DFT results

TmRh₃B₂ in P6/mmm; r²SCAN, at 300 K with vibrations; V(300 K) from r2SCAN with phonon contributions: 13.04 A^3/atom
NaSrLaI₆ in P-31c; r2SCAN; ΔH_f: -1.74 eV/atom